HSE06+D3 predicts that Ba3MgCd5As6 (Pnma) has a total magnetic moment per atom of 0.00 μB/atom.
r2SCAN predicts that Ba2KNb2O12RbTi2 (Pm, #6) has an electronic contribution to the dielectric constant of 5.05, a lowest zone-center optical phonon frequency of 96 cm-1, an ω_max(Γ) with LO–TO splitting of 832 cm-1 and a mean polar phonon frequency of 228 cm-1.
r²SCAN+rVV10 gives MgHf3S6 (C2/m) a plasma frequency along the a axis of 4.51 eV, a plasma frequency ω_p along b of 4.57 eV, a c-axis plasma frequency of 2.27 eV and an ω_p (maximum over directions) of 4.57 eV.
r²SCAN+U gives vanadium dioxyfluoride (VO2F) (Cmm2, #35) a heat of formation of -2.41 eV/atom.
Boltzmann equation in the hybrid HSE06 predicts that CaYbSe2 (R-3m) (temperature: 300) has an average lattice thermal conductivity at room temperature (HSE06) of 4.2 W m-1 K-1, a min. principal κ_L (300 K, BTE, HSE06) of 3.63 W m-1 K-1, a highest-to-lowest directional ratio of lattice thermal conductivity κ_l at room temperature obtained by solving the BTE with HSE06 of 1.24, a mean relative phonon linewidth at room temperature (BTE, HSE06) of 1.15 % and a relative coherence contribution to the lattice thermal conductivity at room temperature (BTE, HSE06) of 1.61 %.
r2SCAN predicts that the N12Sc7Ti4(21-3) surface (P1, #1) has a γ_surf of 1.30 J m-2.
HSE06 predicts that CsHTe (P4/nmm, #129) has a volume per atom of 36.2 A^3/atom.
PBEsol predicts that GeMo2Tc (P42/mmc, #131) has a density of 10.37 g/cc, an energy relative to the most stable decomposition products of 46 meV/atom and an electronic density of states at the Fermi level N(E_F) of 0.61 per eV per atom.
a fit to the RPA's screening (on r²SCAN's bands) predicts that B7N5O3 (R3m, #160) has a screening parameter μ of 1.63 Å⁻¹.
PET-OMAD, anharmonic (SCPH), static frequency at 300 K, on a structure that the potential relaxed and DFT didn't gives MgSn4Te5 (I4/m, #87) (temperature: 300) a static ω(Γ) of the lowest optical branch at room temperature (SCPH, MLIP) of 38 cm-1.
r2SCAN predicts that AgCu2PSe4 (I-42m, #121) (temperature: 300) has a lattice thermal conductivity along the most conductive direction at room temperature (BTE, r2SCAN) of 0.73 W m-1 K-1, a direction-averaged phonon thermal conductivity of the isotopically pure crystal at room temperature from the Boltzmann transport equation with r2SCAN of 0.66 W m-1 K-1, a four-phonon scattering fraction for heat-carrying modes at room temperature from the Boltzmann transport equation with r2SCAN of 27.9 %, a mean free path above which phonons carry half of the heat at room temperature (Boltzmann transport, r²SCAN) of 4.2 nm, a r2SCAN-BTE κ_l ∥ a at room temperature of 0.73 W m-1 K-1 and a lattice contribution to the thermal conductivity along b at room temperature (Boltzmann transport, r2SCAN meta-GGA) of 0.73 W m-1 K-1.
HSE06 gives ZGP (ZnGeP2) (Pna21, #33) a total magnetic moment per atom of 0.00 μB/atom.
r²SCAN+rVV10 gives the Ag3Au2Sb(10-11) surface (P-62m, #189) a γ_surf of 0.84 J m-2.
HSE06 predicts that CaZnO2 (R-3m) has a calculated E_g (direct) of 4.75 eV.
HSE06 gives CsMg5ZnAl5Te14 (P1) a calculated E_gap of 2.96 eV.
r2SCAN predicts that wurtzite boron phosphide has a bulk elastic modulus of 170 GPa. As measured, BP (F-43m) has a bulk modulus of 173 GPa.
r²SCAN+rVV10 predicts that Ca3F4S8Sb4Sr (P1, #1) has a calculated E_gap of 1.14 eV.
r2SCAN predicts that LiPdSb (P63/mmc) has a shear modulus G of 19 GPa and an elastic modulus of 53 GPa.
PBEsol predicts that the AsIn8O8(331) surface (Fm-3m, #225) has a γ_surf of 0.49 J m-2.
DD-r²SCANH predicts that alpha-LiAlO2 (R-3m) has a calculated E_gap of 10.67 eV.
Boltzmann equation in the hybrid HSE06 predicts that AgMgP (F-43m, #216) (temperature: 300) has a mean phonon thermal conductivity at room temperature from Boltzmann transport with the HSE06 hybrid functional of 3.10 W m-1 K-1, a min. principal κ_L (300 K, BTE, HSE06) of 3.10 W m-1 K-1, a highest-to-lowest directional ratio of lattice thermal conductivity κ_l at room temperature obtained by solving the BTE with HSE06 of 1.00, a mean phonon Γ/ω (HSE06, 300 K) of 3.8 % and a relative coherence contribution to the lattice thermal conductivity at room temperature (BTE, HSE06) of 4.08 %.
r²SCAN+U gives Cs4NiO6V (P-1, #2) a calculated E_g (direct) of 2.12 eV and a calculated E_g^SOC of 2.11 eV.
r²SCAN+U predicts that Lu3BiMo2O12 (P2/c) (temperature: 300) has a largest principal value of the r2SCAN+U BTE lattice thermal conductivity tensor at room temperature of 3.29 W m-1 K-1, an average κ_L at room temperature without isotope scattering (r2SCAN+U, phonon BTE) of 3.08 W m-1 K-1, a four-phonon contribution to the total scattering rate of heat-carrying phonons at room temperature (BTE, r2SCAN+U) of 5.5 %, a Λ_50 (r2SCAN+U phonon BTE, 300 K) of 36.2 nm, a κ_ph,a (300 K, r2SCAN+U BTE) of 3.10 W m-1 K-1 and a b-axis κ_L at room temperature from the phonon BTE with r2SCAN+U of 3.29 W m-1 K-1.
r²SCANh gives Mn2O12SnTi3 (Cmm2, #35) a calculated E_g (direct) of 2.13 eV, a density of 5.11 g/cc and an energy relative to the most stable decomposition products of 36 meV/atom.
r²SCAN+rVV10 gives GePbTe2 (R3m, #160) a volume per atom of 30.5 A^3/atom.
r²SCAN+U gives Ba2CaWO6 (I4/m) a total magnetic moment per atom of 0.00 μB/atom.
r²SCAN+D4 gives Al2F24Ge4Hg9 (P-3, #147) a reflectance contrast between polarisations at 633 nm of 85 points.
r²SCAN+U gives magnesium dimolybdate (MgMo2O7) (C2/c, #15) a heat of formation of -2.15 eV/atom.
r2SCAN gives CsCl-type AgLi (Pm-3m, #221) (spin-orbit: if heavy) a ρ(300 K) for 8 nm × 8 nm wire (r2SCAN, SOC-corrected where applicable) of 16.5 μΩ cm.
PBEsol predicts that NRh2Y4Zr (C2/c, #15) has a shear modulus G of 35 GPa and an elastic modulus of 93 GPa.
r2SCAN predicts that Ac3Bi4Cu3 (I-43d, #220) has a heat of formation of -0.73 eV/atom.
r²SCAN+rVV10 predicts that GeLi2Se3 (Cmc21, #36) has a density of 3.81 g/cc, an energy relative to the most stable decomposition products of 1 meV/atom and an E_coh of 3.46 eV/atom.